Q: What does transition-state theory on rev-vdW-DF2//r2SCAN+rVV10 (no better than guessing on published processes) give for the initial uptake of MoO2Br2 after the inhibitor butanethiol (100 Pa; a layer with a one-molecule gap in each cell wherever it stays) on bare TiN(100) vs. a-SiO2, σ(OH) = 4.1 nm⁻² (precursor at 10 Pa) (remark: this method missed its lab check on sticking probabilities; first steps on ideal surfaces, not a film's selectivity; one patch of a glass that a learned potential made; the limits are for a further step that takes 1 s or no time; the slab has a lower form; this approach missed its lab check on selectivity; uptake on TiN(100) is rough)?
A: The lower limit of log10 of the uptake rate on TiN(100) over that on SiO2 (250 °C) is -4.9, the lower limit of log10 of the uptake rate on TiN(100) over that on SiO2 (400 °C) is -3.8, the lower limit of log10 of the uptake rate on TiN(100) over that on SiO2 (550 °C) is -3.6, the upper limit of log10 of the uptake rate on TiN(100) over that on SiO2 (250 °C) is -1.7, the upper limit of log10 of the uptake rate on TiN(100) over that on SiO2 (400 °C) is -1.3 and the upper limit of log10 of the uptake rate on TiN(100) over that on SiO2 (550 °C) is -1.6.